Simulation summary

compound, space group, theory, remark, result
LiNi2Co, No. 123, PET-OMat-S (machine-learned potential), without LO-TO splitting, highest phonon wavenumber at q = 0 (without LO–TO splitting) 399 cm-1
SrHOI, P63mc, SevenNet-0 (machine-learned potential), -, average volume per atom 23.5 Å³/atom
CdLaCsSe3, No. 63, HSE06, doubtful: it includes the strain energy of another functional's geometry, E_form -1.60 eV/atom
SnNiPd2, No. 123, GAM, -, N(E) within ~0.2 eV of E_F 0.543 states/eV per atom; mean magnitude of the group velocity on the Fermi surface 1.941 10⁵ m/s
ZnSiPSb, Cc, TASK, -, theoretical minimum direct energy gap 1.468 eV
AuSbAs, No. 198, HSE06, -, theoretical band-gap energy 0.00 eV
Zn2GeTe4, I-42m, HSE06, -, theoretical minimum direct energy gap 1.687 eV
MoTa2SiC4, No. 156, vdW-DF3-opt2, -, N(E) within ~0.2 eV of E_F 0.532 states/eV per atom